DFT results

With r²SCAN+U, we obtain for Mn$_{2}$CuKO$_{6}$ (P$\bar{3}$1m) an E$_{f}$ of -1.66 eV per atom.
Calculations on Ga$_{3}$Fe$_{6}$Mn$_{3}$Ge$_{2}$ (P$\bar{6}$m2) with r2SCAN meta-GGA yield an E$_{f}$ of -0.03 eV per atom.
Calculations on SnBa$_{2}$P$_{2}$ (Pnma) with r²SCAN+rVV10 yield an E$_{f}$ of -0.97 eV per atom.
With r²SCAN+rVV10, we obtain for Ta2SiB2 (Cmmm) (no spin) an E$_{f}$ of -0.46 eV per atom.
Calculations on CaMg2Al20 (P4/nmm) with r2SCAN meta-GGA yield an E$_{f}$ of -0.02 eV per atom.
With r²SCAN+rVV10, we obtain for ScCuS$_{2}$ (P3m1) (NM calculation) an E$_{f}$ of -1.50 eV per atom.
With HSE06+D3, we obtain for Sn$_{2}$OS (P4/nmm) an E$_{f}$ of -0.84 eV per atom.
With r2SCAN meta-GGA, we obtain for RuSi53 (F-43m) an E$_{f}$ of 0.02 eV per atom.